anatase-phase TiO2 in which zirconium replaces 5 of the titanium atoms in 8 formula units (stress-free P2 structure, one SQS configuration) was studied in r2SCAN+rVV10 (remark: not checked against measurements), where its share of O in the valence band edge equals 0.98, its share of Ti in the conduction band edge equals 0.79 and its share of Zr in the conduction band edge equals 0.18.